Simulation summary

[r²SCAN+SOC] Pt2PdAl [Fmmm]: volume per atom = 14.6 Å³/atom
[PBEsol] monoclinic Tl2BaSn2Te4 [C2/m, #12] (remark: without LO-TO splitting): highest phonon wavenumber at q = 0 (without LO–TO splitting) = 144 cm^-1
[PBEsol] rhombohedral Mg3MoO6 [R3, #146]: lowest zone-centre optic mode frequency (negative when imaginary) = 195.9 cm^-1, average ε∞ = 4.670, directionally averaged long-wavelength refractive index = 2.161, ne − no = -0.020
[HSE06] InGa6P5As2 [R3m], -2.25% uniaxial strain along [11-20]: lowest zone-centre optic mode frequency (negative when imaginary) = 36.70 cm^-1
[PBEsol] orthorhombic Ta2NbAsN2 [Amm2, #38]: volume per atom = 12.7 Å³/atom
[PBEsol] P4Te3 [R-3m]: stiffness matrix element C33 = 84.97 GPa, stiffness matrix element C44 = 75.00 GPa, ν (Hill average) = 0.245, polycrystalline longitudinal sound velocity = 4.616 km/s, aggregate shear-wave velocity VS = 2.682 km/s, elastic Debye temperature θD = 318.5 K
[PBEsol] SrSnTe2 [R-3m] (remark: doubtful): ε(0) = 30.9
[r²SCAN+D3(BJ)] tetragonal Y8Si5C [I-4, #82]: heat of formation = -0.74 eV per atom